Simulation summary

* cubic Ir in Fm-3m, freestanding 2.31 nm thick membrane with (100) surface orientation, made, 12 ML thick: r²SCAN density of states at the Fermi level 0.952 states/(eV atom)